Simulation summary

LAK on r2SCAN geometries predicts that an O atom (bonded to 4 Zn at 1.93 to 2.20 Å) in amorphous In-Ga-Zn oxide (In:Ga:Zn = 1:3:6) (defect-free, quenched sample 6) (remark: such values missed their lab check; a learned potential made the glass; the sign means little, as η is near 1) has a ¹⁷O NMR quadrupolar coupling parameter C_Q of 1.13 MHz.
LAK on r2SCAN geometries predicts that an O atom (bonded to 2 In and 1 Ga; 2.80 Å from the defect) at an O vacancy holding one H (charge -1; as H on metal; the missing O was bonded to 2 In and 2 Ga; nearest metals Ga at 1.8 Å, In at 2.3 Å, In at 2.6 Å, Ga at 3.4 Å and Ga at 3.5 Å) in amorphous In-Ga oxide (In:Ga = 3:1) (remark: such values missed their lab check; a learned potential made the glass; the structure isn't a minimum in HSE06; it may ionize in a larger cell; metals trap two of the electrons, and in HSE06 such forms are almost never as stable as charge +1; includes a lasting rearrangement of the glass) has a ¹⁷O NMR quadrupolar coupling parameter C_Q of 4.70 MHz.
LAK on r2SCAN geometries predicts that an O atom (of a hydroxyl; neighbours Zn at 1.96 Å (which has 4 O), Ga at 2.12 Å (5 O), In at 2.52 Å (6 O); H at 0.961 Å; 0.96 Å from the defect) at interstitial H (charge -1; as a hydroxyl; nearest metals Ga at 2.4 Å, Zn at 2.4 Å, Ga at 2.5 Å, Ga at 2.5 Å and In at 2.8 Å) in amorphous In-Ga-Zn oxide (In:Ga:Zn = 1:4:1) (remark: such values missed their lab check; a learned potential made the glass; metals trap two of the electrons, and in HSE06 such forms are almost never as stable as charge +1) has a ¹⁷O NMR quadrupolar coupling parameter C_Q of -6.89 MHz and an EFG asymmetry parameter η of 0.75.
LAK on r2SCAN geometries predicts that an O atom (bonded to 3 In and 1 Ga; 3.73 Å from the defect) at an O vacancy (charge +2; the missing O was bonded to 2 In and 2 Ga; nearest metals In at 2.0 Å, Ga at 2.3 Å, Ga at 2.4 Å, In at 2.5 Å and In at 3.5 Å) in amorphous In-Ga-O with In:Ga = 1:2 (remark: such values missed their lab check; a learned potential made the glass; the sign means little, as η is near 1) has a ¹⁷O NMR quadrupolar coupling parameter C_Q of -1.91 MHz.
HSE06 on r2SCAN geometries predicts that an O atom (bonded to 3 Ga; 2.53 Å from the defect) at an O vacancy holding two H (charge 0; as two H on metals; the missing O was bonded to 3 Ga; nearest metals Ga at 1.9 Å, Ga at 1.9 Å, Ga at 2.1 Å, Ga at 3.1 Å and Ga at 3.6 Å) in amorphous In-Ga-O with In:Ga = 1:5 (remark: such values missed their lab check; a learned potential made the glass) has a ¹⁷O NMR quadrupolar coupling parameter C_Q of 5.27 MHz.
LAK on r2SCAN geometries gives an O atom (bonded to 3 In and 1 Zn at 2.12 to 2.24 Å) in In-Ga-Zn oxide (amorphous, 3:2:1 metal atomic ratio) (defect-free, quenched sample 4) (remark: such values missed their lab check; a learned potential made the glass) a ¹⁷O NMR quadrupolar coupling parameter C_Q of 3.13 MHz.
r2SCAN with semicore states predicts that an O atom (bonded to 1 Ga and 3 Zn at 1.87 to 2.10 Å) in amorphous Ga-Zn-O with Ga:Zn = 1:2 (defect-free, quenched sample 7) (remark: such values missed their lab check; a learned potential made the glass) has a ¹⁷O NMR quadrupolar coupling parameter C_Q of -2.67 MHz.
LAK on r2SCAN geometries predicts that an O atom (bonded to 3 In and 1 Zn; 2.61 Å from the defect) at an O vacancy holding one H (charge -1; as H on metal; the missing O was bonded to 4 In; nearest metals In at 2.2 Å, In at 2.3 Å, In at 2.5 Å, In at 2.6 Å and Ga at 3.5 Å) in In-Ga-Zn oxide (amorphous, 3:1:1 metal atomic ratio) (remark: such values missed their lab check; a learned potential made the glass; it may ionize in a larger cell; metals trap two of the electrons, and in HSE06 such forms are almost never as stable as charge +1) has a ¹⁷O NMR quadrupolar coupling parameter C_Q of 2.53 MHz.
LAK on r2SCAN geometries gives an O atom (bonded to 3 Zn; 3.03 Å from the defect) at an O vacancy holding one H (charge -1; as H on metal; the missing O was bonded to 2 In and 2 Zn; nearest metals Zn at 1.5 Å, In at 1.7 Å, Zn at 2.1 Å, In at 2.5 Å and In at 3.5 Å) in amorphous In-Ga-Zn oxide (In:Ga:Zn = 2:1:3) (remark: such values missed their lab check; a learned potential made the glass; it may ionize in a larger cell; metals trap two of the electrons, and in HSE06 such forms are almost never as stable as charge +1) a ¹⁷O NMR quadrupolar coupling parameter C_Q of 4.27 MHz.
r²SCAN gives an O atom (bonded to 3 Ga; 2.82 Å from the defect) at an O vacancy holding one H (charge +1; as H on metal; the missing O was bonded to 3 Ga; nearest metals Ga at 1.8 Å, Ga at 2.1 Å, Ga at 2.4 Å, Ga at 3.2 Å and Ga at 3.5 Å) in Ga2O3 with an amorphous structure (remark: such values missed their lab check; a learned potential made the glass) a ¹⁷O NMR quadrupolar coupling parameter C_Q of 6.58 MHz and an EFG asymmetry parameter η of 0.28.
HSE06 on r2SCAN geometries predicts that an O atom (bonded to 1 In, 1 Ga and 1 Zn; 2.69 Å from the defect) at an O vacancy holding two H (charge +2; as one H on metal and a hydroxyl; the missing O was bonded to 2 In and 2 Zn; nearest metals In at 1.9 Å, Zn at 2.1 Å, Zn at 2.2 Å, Ga at 3.1 Å and In at 3.2 Å) in In-Ga-Zn oxide (amorphous, 1:1:4 metal atomic ratio) (remark: such values missed their lab check; a learned potential made the glass) has a ¹⁷O NMR quadrupolar coupling parameter C_Q of -3.05 MHz.
HSE06 on r2SCAN geometries gives an O atom (bonded to 2 In, 1 Ga and 1 Zn; 3.25 Å from the defect) at an O vacancy (charge 0; the missing O was bonded to 1 In, 2 Ga and 1 Zn; nearest metals Ga at 1.6 Å, Ga at 1.6 Å, In at 2.2 Å, Zn at 2.4 Å and In at 3.7 Å) in In-Ga-Zn oxide (amorphous, 2:1:1 metal atomic ratio) (remark: such values missed their lab check; a learned potential made the glass) a ¹⁷O NMR quadrupolar coupling parameter C_Q of -1.90 MHz.